Simulation summary

crystal & symmetry & functional & shear modulus [GPa] & Young's modulus [GPa] \\
\hline
Ba9W7O27 & R-3m & r2SCAN meta-GGA & 70 & 179 \\
Li6O2Te & Pnma & r2SCAN meta-GGA & 36 & 87 \\
LiPt$_{2}$Be & Fm$\bar{3}$m & r2SCAN meta-GGA & 92 & 236 \\
Hf4In2C3Bi2 & P-3m1 & r2SCAN+rVV10 & 27 & 71 \\